When N₂H₄ adsorbed on a (111) rhodium surface already carrying 1.9 ethylcyclopentadienyl ligands per square nanometer (surface cell area 1.57 nm²) is calculated with rev-vdW-DF2, the smallest bond length between N of the adsorbate and Rh of the surface is 2.11 Å, the longest N–H bond in the adsorbed species is 1.04 Å and the N–N bond length in the adsorbate is 1.46 Å.